First-principles data

Hf2Sn3S7Se3 [P3m1] by PET-OMAD-S+D3(BJ) (machine-learned potential) → C$_{44}$ 16.66 GPa
ZrSnS4 [P2/m] by hybrid DFT (HSE06) → computed electronic band gap 0.48 eV
Ir$_{4}$C [Pm-3m] by DFT (r2SCAN) (remark: doubtful: it includes the strain energy of another functional's geometry) → formation energy 0.70 eV atom⁻¹
Be$_{3}$Cd$_{2}$S$_{4}$Te [Cm], Cl$_{\mathrm{S}}$ (site 1 of 4), 1 of 12 replaced by DFT-PBE → unit-cell parameter a 6.556 Å, length of lattice vector b 3.838 Å, unit cell dimension c 16.63 Å, ⟨d$_{NN}$⟩ (dopant site, 4-fold coordination) 2.660 Å, atomic volume change ΔΩ/Ω$_{0}$ 2.421 %
PdBi (11-20) [P6$_{3}$/mmc], 6.5 Å thick film by DFT-PBE → DOS near E$_{F}$ (about ±0.2 eV) 0.824 states/eV per atom
cubic Laves phase Co$_{2}$Ta, Zn$_{\mathrm{Co}}$, 1 of 16 replaced by DFT-PBE → DOS near E$_{F}$ (about ±0.4 eV) 1.389 states/eV per atom, degree of spin polarisation around E$_{F}$ -6.08 %, largest atomic spin magnetic moment 0.204 μ_B
ordered W$_{0.5}$Mo$_{0.5}$S$_{2}$ [R3m], S$_{\mathrm{W}}^{×}$, 24-atom supercell, referenced to the pure elements by PET-OMat-S+D3(BJ) (machine-learned potential) → defect formation energy 6.02 eV
ordered InP$_{0.5}$Sb$_{0.5}$ [P-4m2] by PET-MAD-S 1.6 (machine-learned potential) → Voigt–Reuss–Hill shear modulus 24.36 GPa, polycrystalline Young's modulus (Hill) 63.27 GPa, C$_{11}$ 90.11 GPa, C$_{12}$ 24.96 GPa, C$_{13}$ 41.60 GPa, C$_{33}$ 74.61 GPa
AuMg$_{3}$, (0001)-cut slab, ca. 13 Å thick, outermost magnesium exchanged for indium by DFT-PBE → DOS near E$_{F}$ (about ±0.2 eV) 0.517 states/eV per atom
Ti$_{3}$ZrHf$_{2}$N$_{6}$ [P2/m], S$_{\mathrm{N}}$ (next to 1 Hf, 4 Ti and 1 Zr), 16.7% S doping by DFT-PBE → unit-cell parameter a 5.644 Å, length of lattice vector b 3.178 Å, unit cell dimension c 7.879 Å, ⟨d$_{NN}$⟩ (dopant site, 6-fold coordination) 2.496 Å, atomic volume change ΔΩ/Ω$_{0}$ 8.487 %
ThCr2Si2-type Rh$_{2}$BaAs$_{2}$ (1 0 1) [I4/mmm], 3.8 Å thick film by DFT (r2SCAN) → work function φ 4.31 eV
ZrHfSr$_{2}$O$_{6}$ (0 0 1) [P2$_{1}$/c], 5.9 Å thick film by HSE06@PBE → computed electronic band gap 4.65 eV